Calculated properties

[HSE06+D3(BJ)] Mo₃S₄Se₄Ta (P1, no. 1), P incorporated on the Se sublattice (site 3 of 4), 1 of 8 replaced: mean density of states in a window of roughly ±0.4 eV centred on EF = 0.245 states/eV per atom
[HSE06] Pt4AuSn (P21/m), Al substituting for Pt (next to 1 Au, 10 Pt and 1 Sn), 1 in 16: mean density of states in a window of roughly ±0.4 eV centred on EF = 0.314 states/eV per atom
[HISS] α-CNb₂ (Pnma, no. 62), B incorporated on the C sublattice, 1 of 8 replaced: mean density of states in a window of roughly ±0.4 eV centred on EF = 0.292 states/eV per atom
[r²SCAN+SOC] In₂Zn (Fm3̄m, no. 225), Tl incorporated on the In sublattice, 1 of 16 replaced (remark: doubtful): mean density of states in a window of roughly ±0.4 eV centred on EF = 0.295 states/eV per atom
[PBEsol] Mg₂MnPd₃ (P3̄m1, no. 164), neutral Mg antisite on the Mn site, simulation box of 36 atoms (remark: not the ground state): mean density of states in a window of roughly ±0.4 eV centred on EF = 0.443 states/eV per atom, spin polarisation near the Fermi level = -19.67 %, total spin magnetic moment of the cell = 21.72 μB, highest spin moment of any atom = 3.942 μB
[PBEsol] AuPd₅Sr₈ (I4̄, no. 82), K incorporated on the Sr sublattice (next to 1 Au and 2 Pd), 1 of 16 replaced: mean density of states in a window of roughly ±0.4 eV centred on EF = 0.436 states/eV per atom
[MS-B86bl] BBa₂GePt₆ (R3̄m, no. 166): mean density of states in a window of roughly ±0.4 eV centred on EF = 0.300 states/eV per atom
[HSE03] Ge₂IrMg₄Rh (P6̄m2, no. 187), Al incorporated on the Ge sublattice (next to 3 Ir), 1 of 8 replaced: mean density of states in a window of roughly ±0.4 eV centred on EF = 0.294 states/eV per atom
[r2SCAN] Ta₂V₃W (R3̄m, no. 166): mean density of states in a window of roughly ±0.4 eV centred on EF = 0.708 states/eV per atom
[PBEsol] Co₉Ir (P6̄m2, no. 187), Pd incorporated on the Co sublattice (site 1 of 5), 3.7% Pd-doped: mean density of states in a window of roughly ±0.4 eV centred on EF = 1.051 states/eV per atom, spin polarisation near the Fermi level = -35.11 %, total spin magnetic moment of the cell = 42.52 μB, highest spin moment of any atom = 1.718 μB
[LAK] MgNi₂Sb (Fm3̄m, no. 225), Pb incorporated on the Sb sublattice, 1 of 8 replaced: mean density of states in a window of roughly ±0.4 eV centred on EF = 0.440 states/eV per atom
[r2SCAN] C15 Co₂Ti, K incorporated on the Ti sublattice, 1 of 8 replaced: mean density of states in a window of roughly ±0.4 eV centred on EF = 1.281 states/eV per atom
[PBEsol] RhPtNiAl3 (P4mm), Ga substituting for Al (next to 6 Al, 4 Pt and 4 Rh), 1 in 12: mean density of states in a window of roughly ±0.4 eV centred on EF = 0.381 states/eV per atom
[mBEEF] Fe₇Ti (Im3̄m, no. 229), neutral Fe vacancy defect (next to 8 Fe), simulation box of 32 atoms (remark: doubtful): mean density of states in a window of roughly ±0.4 eV centred on EF = 0.728 states/eV per atom, spin polarisation near the Fermi level = -46.91 %, total spin magnetic moment of the cell = 60.82 μB, highest spin moment of any atom = 2.721 μB
[r2SCAN] Al₅Co₂IrNi₂ (P4mm, no. 99): mean density of states in a window of roughly ±0.4 eV centred on EF = 0.325 states/eV per atom, spin polarisation near the Fermi level = 18.66 %, highest spin moment of any atom = 0.832 μB
[r2SCAN] AgHfPd₆ (P4/mmm, no. 123), Au incorporated on the Pd sublattice (next to 4 Ag and 8 Pd), 1 of 24 replaced: mean density of states in a window of roughly ±0.4 eV centred on EF = 0.687 states/eV per atom